Task: estimate the MS-PBEl result for OsO₂BrCl [No. 42] (remark: doubtful: it includes the strain energy of another functional's geometry).
Answer: alloy formation enthalpy from the I4/mmm parent compounds OsO₂Cl₂ and OsO₂Br₂ 0.923 meV/atom